crystal  case  functional  remark  highest local vibrational mode (LVM) frequency with only this atom allowed to move [cm^-1]  single-atom vibrational frequency along the axis of intermediate stiffness with all other atoms frozen [cm^-1]  lowest principal Einstein frequency of the atom with the rest of the lattice held fixed [cm^-1]
Si (elemental silicon)  indium–boron complex (In_Si–B_Si), charge 0, C3v symmetry, atom: the defect's B, with 3 Si and 1 In as neighbours  r2SCAN  the structure may be metastable in r2SCAN; the ground state's spin is unsure; a nearby empty level may soften the modes too much  615  594  364